An In atom (bonded to 5 O at 2.10 to 2.20 Å) in amorphous InGaZnO4 (defect-free, melt-quenched sample 2) was studied in LAK on r²SCAN geometries (remark: such values missed their lab check, which had only other elements; a learned potential made the glass), where its ¹¹⁵In nuclear quadrupole coupling constant (C_Q) equals 185 MHz.

Within r²SCAN with semicore states, an In atom (bonded to 5 O at 2.04 to 2.22 Å) in amorphous indium gallium zinc oxide with an atomic ratio of In:Ga:Zn = 4:1:1 (defect-free, melt-quenched sample 3) (remark: such values missed their lab check, which had only other elements; a learned potential made the glass) is found to have a ¹¹⁵In nuclear quadrupole coupling constant (C_Q) of -339 MHz.

An In atom (bonded to 5 O; 3.87 Å from the defect) at an O vacancy (charge +2; the missing O was bonded to 3 In; nearest metals In at 2.6 Å, In at 2.6 Å, In at 2.7 Å, In at 3.1 Å and In at 3.5 Å) in amorphous In-Ga-Zn oxide (In:Ga:Zn = 3:1:1) was studied in r²SCAN (remark: such values missed their lab check, which had only other elements; a learned potential made the glass), where its ¹¹⁵In nuclear quadrupole coupling constant (C_Q) equals -143 MHz and its η (EFG) equals 0.75.